transition-state theory on rev-vdW-DF2//r2SCAN+rVV10 gives (2,4-dimethylpentadienyl)(ethylcyclopentadienyl)ruthenium adsorbed on AlN(0001) with a mixed 3:1 NH₂:NH₃ termination, one group on every top Al atom (1.00 nm² supercell) (remark: not checked against measurements; crowded by its periodic images; the polar slab has an unscreened field) an Arrhenius activation energy for molecular desorption (250 °C) of 0.58 eV, a 150 °C rate constant for desorption as the intact molecule, as log10(k/s⁻¹) of 10.8, a 250 °C rate constant for desorption as the intact molecule, as log10(k/s⁻¹) of 12.1 and a 350 °C rate constant for desorption as the intact molecule, as log10(k/s⁻¹) of 13.0.
r2SCAN ΔSCF predicts that an O atom (neighbours Zn at 1.94 Å (which has 5 O), Ga at 2.00 Å (5 O), Zn at 2.05 Å (4 O), In at 2.11 Å (6 O); 2.43 Å from the defect) at interstitial H (charge -1; as H on metal; nearest metals Zn at 1.7 Å, Ga at 1.9 Å, In at 3.0 Å, In at 3.3 Å and Zn at 3.4 Å) in amorphous form of InGaZnO₄ (remark: not checked against measurements; a learned potential made the glass; usually not the lowest form at this charge; without the cell's charged background, about 0.2 eV higher per unit of positive charge) has an O 1s binding energy relative to the average for oxygen in the defect-free film of -0.52 eV.
rev-vdW-DF2 predicts that the reaction MoH(Cp)* → Mo(Cp)* + H* on Si-terminated hexagonal MoSi2(10-11) (remark: this method puts whole depositions too far uphill) has a reaction energy at infinite separation of the adsorbed species of 0.00 eV.
transition-state theory on rev-vdW-DF2//r2SCAN+rVV10 predicts that the reaction MoCl5 → MoCl4* + Cl* at a full inhibitor layer of dichlorodimethylsilane (bound by SiMe2Cl2 → SiC2H6* + 2 Cl*; 2.0 per nm²) on bare W(110) surface (in-plane cell area 1.48 nm², pressure of the gas 10 Pa) (remark: not checked against measurements; an unconfirmed saddle; the inhibitors move aside, over an unknown barrier; with estimated vibrations) has a log10(net TOF / s⁻¹) at 250 °C, without competing reactions of 4.1, a log10(net TOF / s⁻¹) at 400 °C, without competing reactions of 4.1 and a log10(net TOF / s⁻¹) at 550 °C, without competing reactions of 4.0.
ωB97X-D3(BJ) predicts that gaseous TeBr2⁻ (doublet, anion of: tellurium dibromide) has a zero point energy (ZPE) of 0.023 eV.
r2SCAN ΔSCF on r2SCAN+rVV10 geometries gives an F atom (bonded to W; accepting an H bond from O; one of 5 alike) of intact adsorbed WF6 on hydroxylated α-Al2O3(0001), with 15.3 bridging OH per nm² (coverage 0.73 per nm²) (remark: not checked against measurements; a bond of the surface opens; less sure, as electrons probably drifted into a level that the hole pulls down) a F 1s core-level shift (CLS) from the line of F bound to W in gas-phase WF₆ of -4.07 eV and a final-state contribution to the F 1s core-level shift relative to F bonded to W in gas-phase WF₆ of -1.10 eV.
r2SCAN meta-GGA predicts that Ru on Al's site paired with one Al vacancy in RuAl (Pm-3m) (remark: not checked against measurements; its lowest form is Ru vacancy plus 2 × Ru on Al's site; uses lower magnetic states in which it wasn't relaxed) has a binding energy E_b (Ru vacancy and 2 × Ru on Al's site, energy cost of separating the pair) of 0.36 eV.
r2SCAN-D4//ωB97X-D3(BJ) predicts that the dissociation of CF₂Br₂ into CFBr₂ and F in the gas phase (remark: not checked against measurements) has a bond strength (BDE, 0 K) of 4.71 eV.
ωB97M-V//r2SCAN+rVV10 gives the reaction [C4H9O]* + Ru(tmm)(CO)3 → [C4H9O]Ru(tmm)(CO)2* + CO (Ru(tmm)(CO)3 = tricarbonyl(trimethylenemethane)ruthenium) at a full inhibitor layer of butanal (bound by butanal + H* → C4H9O*; 3.0 per nm²), less one molecule per cell, on hydroxylated monoclinic ZrO2(-111), with 4.5 bridging OH per nm² (1.33 nm² cell) (remark: not checked against measurements) a reaction energy from the separated reactants to the adsorbed products of 0.30 eV.
r2SCAN+rVV10 gives a 2-atom Au cluster on Ru(0001) (lowest form found, unreacted with the surface) (remark: this method missed its lab check; the program warned about an electronic state) an E_b = [n E_adatom/slab − E_cluster/slab − (n − 1) E_slab]/n of 0.05 eV, a detachment energy of one atom to an isolated adatom of 0.11 eV, an energy per atom above the bulk-metal reference of 0.01 eV and an energy released per atom on forming the adsorbed cluster from free gas-phase atoms (positive if exothermic) of 3.81 eV.
r2SCAN+rVV10 gives the band of the bend of OH bonded to two Hf (mixed with the Hf-O stretch of OH bonded to two Hf; the 5th highest in wavenumber of 5 such; one mode per cell) at the reacting site after the step (O)2HfCl2* + H2O → (O)2HfCl(OH)* + HCl (earlier: HfCl4 binds at O-H and loses Cl as HCl, then the grafted group loses Cl as HCl to another O-H) on hydroxylated (1̄11) face of monoclinic-phase HfO₂ with singly coordinated OH at 2.3 nm⁻² and bridging OH at 2.3 nm⁻² (cell area 1.3 nm²) (remark: such values missed their lab check in r2SCAN+rVV10; the product may have lower forms) an ω_harm of 560 cm⁻¹.
HSE06 hybrid DFT predicts that Sn in an interstitial position (Snᵢ) in β-trisilicon tetranitride (P6₃/m, hexagonal) (minimum-energy geometry along the jump path) (remark: not checked against measurements) has a defect relaxation volume for q = 0 of 7.5 Å^3.
PBE0-D3(BJ) on r2SCAN+rVV10 geometries predicts that the reaction Si-O + CH3OH → Si-OCH3 + H-O of one molecule with one Si-O bond in amorphous SiO2 (at one 1.62 Å bond picked as typical, with the attacked Si bonded to 4 O, and the leaving O to 2 Si at an angle of 142° to the bond) (remark: a learned potential made the glass) has a calculated band gap at Γ of the host cell before the molecule is added of 8.30 eV, a calculated E_g (supercell, Γ, pre-reaction complex) of 6.88 eV, a calculated Γ-point band gap of the cell at the transition state of 8.01 eV and a calculated Γ-point band gap of the product supercell of 7.68 eV.
rev-vdW-DF2 predicts that an adlayer of SiCl on Mo(321) (1.11 nm² cell) (remark: at best metastable in rev-vdW-DF2) has a work function Φ at 0.9 nm⁻² of 4.78 eV, an adsorbate Bader charge, averaged over the adlayer, at 0.9 adsorbates/nm² of -0.47 e, a work function Φ at 2.7 nm⁻² of 5.22 eV, an adsorbate Bader charge, averaged over the adlayer, at 2.7 adsorbates/nm² of -0.45 e, a work function Φ at 3.6 nm⁻² of 5.18 eV and an adsorbate Bader charge, averaged over the adlayer, at 3.6 adsorbates/nm² of -0.49 e.
CCSD(T)//ωB97X-D3(BJ) gives the gas-phase dissociative ionization e⁻ + AlMe3(OH2) → AlMe3 + H2O⁺ + 2 e⁻ (remark: not checked against measurements) an E_th (thermochemical, 0 K) of 13.20 eV.
rev-vdW-DF2//r2SCAN+rVV10 gives the removal of one surface atom as TiO2(g) on O-covered TiN(100) at a coverage of 2.8 O atoms/nm², starting from the clean surface (0.71 nm² surface cell) (remark: not checked against measurements; a rebuilt layer, which a real surface needn't reach; an upper bound) a removal energy of the most easily removed site found, with surface species providing any ligands of 6.16 eV.